DFT results

Within HSE06 ΔSCF on r2SCAN+rVV10 geometries, a surface Ga atom (bonded to 3 As, and to N of the adsorbate; 0.4 Å below the adsorbate-free surface's top heavy atom) beside intact adsorbed HNMe2 on bare, unpassivated (110) GaAs (coverage 0.74 per nm²) (remark: its lab check passed, but had no case like this) is found to have a binding energy offset of the gallium 2p3/2 photoemission peak from the substrate's own peak of 0.07 eV.
A surface Ga atom (bonded to 3 N, and to Cl of the adsorbate; level with the adsorbate-free surface's top heavy atom; one of 2 alike) beside intact adsorbed AlCl3 on bare, unpassivated (10-10) GaN (coverage 1.01 per nm²) was studied in PBEsol ΔSCF on r2SCAN+rVV10 geometries (remark: its lab check passed, but had no case like this; at best metastable, as a reacted form is lower), where its binding energy offset of the gallium 2p3/2 photoemission peak from the substrate's own peak equals 0.28 eV.
Within r2SCAN ΔSCF on r2SCAN+rVV10 geometries, a surface Ga atom (bonded to 3 As, and to 2 O of the adsorbate; 2.1 Å below the adsorbate-free surface's top heavy atom) beside reacted O3 (split into O2 (on As and Ga) and O (on As and Ga)) on bare, unpassivated (110) In0.5Ga0.5As (coverage 0.69 per nm²) (remark: its lab check passed, but had no case like this; the alloy is an ordered stand-in; other products may be lower) is found to have a binding energy offset of the gallium 2p3/2 photoemission peak from the substrate's own peak of 0.13 eV, an initial-state contribution to the Ga 2p3/2 core-level shift relative to the substrate peak of -0.27 eV and a final-state term of ΔEB(Ga 2p3/2) relative to the substrate peak of 0.40 eV.
A surface Ga atom (bonded to 3 O, and to Cl of the adsorbate; 0.2 Å below the adsorbate-free surface's top heavy atom) beside intact adsorbed HfCl4 on pristine β-Ga2O3(010) (coverage 0.73 per nm²) was studied in r2SCAN ΔSCF on r2SCAN+rVV10 geometries (remark: its lab check passed, but had no case like this; the surface is metastable, as it has a lower form; at best metastable, as a reacted form is lower; a bond of the surface opens), where its binding energy offset of the gallium 2p3/2 photoemission peak from the substrate's own peak equals 0.25 eV, its initial-state contribution to the Ga 2p3/2 core-level shift relative to the substrate peak equals 0.38 eV and its final-state term of ΔEB(Ga 2p3/2) relative to the substrate peak equals -0.13 eV.
A surface Ga atom (bonded to 3 O, and to N of the adsorbate; 1.0 Å below the adsorbate-free surface's top heavy atom) beside the adsorbed product of the step O-H* + O-Zr(NMe2)3* → (O)2Zr(NMe2)2* + HNMe2 (earlier: Zr(NMe2)4 binds at O-H and loses NMe2 as HNMe2) on amorphous InGaZnO4 with a surface OH density of 6.9 nm⁻² (coverage 0.86 per nm²) was studied in PBEsol ΔSCF on r2SCAN+rVV10 geometries (remark: its lab check passed, but had no case like this; one small patch, and a learned potential made the glass; the surface is metastable, as it has a lower form; the product may have lower forms), where its binding energy offset of the gallium 2p3/2 photoemission peak from the substrate's own peak equals 0.40 eV.